{"formula": "aqueous [Fe(C3H2O4)2(H2O)2]²⁻", "case": "octahedral, quintet, ligand bound by 4 carboxyl O; ligand, in any protonation state: malonate", "xc": "ωB97M-V/SMD//B3LYP-D4 with no outer waters", "intrinsic atomic orbital partial charge on iron [e]": 1.40, "mean intrinsic atomic orbital charge per malonate ligand [e]": -1.77, "mean q_IAO per H₂O ligand [e]": 0.07, "q_IAO(most positive H) [e]": 0.426, "spin population at the Fe center": 3.77}